Simulation summary

PBE+D3 gives Ag₅As (#155) (under biaxial strain of +1.6% in the (0001) plane, other dimensions fixed) a DOS at E_F of 0.208 states/eV per atom. r²SCAN gives HfWO₅ (#25) a volume per atom of 14.1 Å³/atom. PBE predicts that ScHf₃Al₁₂ (#99) has a volume per atom of 17.3 Å³/atom. PBE+D3(BJ) gives GaTaCl₈ (#3) (remark: doubtful) a Ga-site bond length averaged over the 4 nearest neighbours of 2.241 angstrom. PW91 predicts that Al2PAs (R3m) has a lowest q = 0 optical phonon frequency ν_opt (minus sign if imaginary) of 90.86 cm^-1. PBE gives PtNi₃ (#12) (treated as non-magnetic) (remark: doubtful) an electronic density of states near the Fermi level (within about 0.4 eV) of 2.016 states/eV per atom. PBEsol predicts that Ag₂TeO₃ (#12) has a ρ of 5.907 g/cm3, a mean nearest-neighbor separation of 2.015 angstrom, a length of lattice vector a of 11.57 angstrom, a lattice constant b of 6.151 angstrom, a c of 7.448 angstrom and a conventional unit cell angle β of 123.9 deg. PBEsol predicts that SnGe₂ (#12) has a volume per atom of 26.5 Å³/atom.